Calculated properties

According to LDA, PbAlS$_2$F (P4/mmm) has a stiffness matrix element C44 of 57.40 GPa.
At the GFN1-xTB (tight binding) level, InGa$_2$P$_3$ (indium gallium phosphide) (P6$_3$mc) shows an isotropic shear modulus μ (Hill approximation) of 35.04 GPa, a VRH-averaged elastic modulus E of 90.50 GPa, a stiffness matrix element C11 of 119.6 GPa, a stiffness matrix element C12 of 49.98 GPa, a stiffness matrix element C13 of 39.91 GPa and a stiffness matrix element C33 of 153.8 GPa.